ideal beta-cristobalite SiO2 by r²SCAN → bulk elastic modulus 157 GPa; vs measured: SiO2 (amorphous, vitreous silica): bulk modulus 37.4 GPa (298 K)
AlB2 in P6/mmm, No. 191 by derived from the RPA on formation and cohesion (on PBEsol's orbitals) → RPA heat of formation per unit mass 0.324 kJ/g
NaLi2NbO4 in Pmn2_1, No. 31 by r²SCAN → enthalpy of formation -2.53 eV per atom
ordered GaSe0.75S0.25 in P3m1, No. 156 by r²SCAN → average volume per atom 24.9 Å^3/atom
Pu3Si in Pm-3m, No. 221 by r²SCAN → average volume per atom 23.8 Å^3/atom
Be11C4N2 in P-4m2, No. 115 by HSE → calculated direct band gap 2.36 eV
C5H8O4Se3 in P1 by r2SCAN+D4 → net magnetic moment μ 0.00 Bohr magnetons per atom
ordered K1.5Na0.5FeO4 in P-3m1, No. 164 by r2SCAN+U → maximum local magnetic moment 1.41 μ_B, magnetic polarization J 0.00 T, E(lowest non-FM order) − E(FM) -1 meV per magnetic atom
YBiSe3 in P2_1/m, No. 11 by GGA-PBE → density ρ 5.67 g cm⁻³, energy above the lowest-energy combination of other phases 37 meV atom⁻¹, cohesive energy 4.03 eV per atom
KMoN6 in R-3m, No. 166 by r2SCAN+rVV10 → density ρ 2.97 g cm⁻³, energy above the lowest-energy combination of other phases 151 meV atom⁻¹, cohesive energy 4.64 eV per atom, density of states at the Fermi level 0.48 per eV per atom
KAlTe2 in C2/c, No. 15 by HSE → net magnetic moment μ 0.00 Bohr magnetons per atom
Li3AlS3 in C2, No. 5 by G₀W₀@r2SCAN (without spin-orbit coupling, for such light atoms) → calculated spin-orbit-corrected G0W0 minimum direct gap 6.01 eV, calculated difference between the direct and fundamental band gaps (G0W0+SOC) 0.20 eV
Pr2Mg5Bi5 in R-3m, No. 166 by r²SCAN → enthalpy of formation -0.61 eV per atom
Ba2LuRuO6 in Fm-3m, No. 225 by r²SCAN → O2 release energy 5.41 eV per molecule, mass loss as O2 in the first decomposition step 6.2 %
Fr2TaOF5 in P2_1/m, No. 11 by r2SCAN+rVV10 → enthalpy of formation -3.35 eV per atom
CeRu2B2C in I4/mmm, No. 139, (103) slab by r²SCAN → surface formation energy 1.95 J/m2
BaMg2Bi2 in P-3m1 by GGA-PBE → calculated direct band gap 0.48 eV
V2OsB2 in P4/mbm by r²SCAN → bulk elastic modulus 319 GPa
tetragonal Mn3Ga by GGA-PBE → enthalpy of formation -0.07 eV per atom
VMn2Rh in Fm-3m, No. 225 by GGA-PBE → average volume per atom 13.4 Å^3/atom
Cr2VO3(OH)3 in Cm, No. 8 by r2SCAN+U+rVV10 → enthalpy of formation -1.93 eV per atom
KGe2N3 in Cmc2_1, No. 36, start: r²SCAN by G₀W₀@r2SCAN → smallest direct quasiparticle gap from G0W0 on top of r2SCAN 3.57 eV, ΔE_g (direct minus fundamental, G0W0 from r²SCAN) 0.00 eV
ordered GeSe0.5S0.5 in Pm, No. 6 by r2SCAN+D4 → enthalpy of formation -0.23 eV per atom
α-Al2O3 in R-3c, No. 167 by HSE → net magnetic moment μ 0.00 Bohr magnetons per atom
CoCl2 in P4_2/mnm, No. 136 by GGA-PBE → density ρ 3.60 g cm⁻³, energy above the lowest-energy combination of other phases 49 meV atom⁻¹, cohesive energy 3.19 eV per atom; vs measured: CoCl2 (R-3m): cohesive energy 3.47 eV per atom; CoCl2 (hexagonal, R-3m): density 3.36 g/cm³ (298 K)
LiAgTe in I4/mmm, No. 139 by r2SCAN+rVV10 → enthalpy of formation -0.41 eV per atom
Ag2CO3 in C2/c, No. 15 by optB86b-vdW → net magnetic moment μ 0.00 Bohr magnetons per atom
Nb2CrB6 in P6/mmm by r²SCAN → density ρ 6.33 g cm⁻³, energy above the lowest-energy combination of other phases 0 meV atom⁻¹, cohesive energy 6.58 eV per atom, density of states at the Fermi level 0.24 per eV per atom
BeSbF5 in P2_1, No. 4 by r2SCAN+rVV10 → net magnetic moment μ 0.00 Bohr magnetons per atom
ScAuSn in P63mc by r²SCAN → shear modulus 43 GPa, modulus of elasticity in tension 112 GPa
YPb3 in Pm-3m, No. 221 by r²SCAN → net magnetic moment μ 0.00 Bohr magnetons per atom
Tl2NiMnCl6 in P4/mmm by r2SCAN+U → calculated bandgap 2.46 eV